{"formula": "Sc-Mg-Pt-Au compound Sc3Mg3Pt2Au", "sg": "P-62m, no. 189", "xc": "r²SCAN", "EFG tensor eigenvalue V_zz for Pt [×10²¹ V/m²]": 9.60, "Pt quadrupolar asymmetry parameter η_Q": 0.00, "EFG tensor eigenvalue V_zz for Au [×10²¹ V/m²]": 13.7, "Au quadrupolar asymmetry parameter η_Q": 0.00}